Calculated properties

We ran HSE06 on C interstitial near the interface of SiO$_{2}$ on the (0001) and (000-1) faces of 4H-SiC, model 3 (4H-SiC (0001) Si-face/SiO$_{2}$, interface 1, 1.9 Å into the 4H-SiC, charge +2 bonded to 1 C and 2 Si, charge -2 bonded to 4 Si) (remark: one site in one model; its depth differs with its charge; this method missed its lab check) and found that its defect level (+2/+1) above E$_{V}$ of 4H-SiC is 0.62 eV, its thermodynamic charge-transition level ε(+2/+1) below the conduction-band minimum of 4H-SiC is 2.51 eV, its E(+2/+1) − E$_{V}$, with E$_{V}$ of amorphous SiO$_{2}$ is 3.09 eV and its CTL (+2/+1) depth below the a-SiO$_{2}$ CBM is 4.38 eV. We ran HISS on interstitial carbon near the 4H-SiC(0001)/Al$_{2}$O$_{3}$ interface (0.7 Å into the amorphous Al2O3 from interface 1, the Si face, (0001), of 4H-SiC against Al2O3, bonded to 1 C + 3 Si at charge +2, bonded to 4 Si at charge -2) (remark: one site in one model; a metastable level in HSE06; includes a wider rearrangement of the stack; the defect moves or rebonds away from this site; its depth differs with its charge; the same calculation in HSE06 missed its lab check) and found that its defect level (+1/0) above E$_{V}$ of 4H-SiC is 1.34 eV.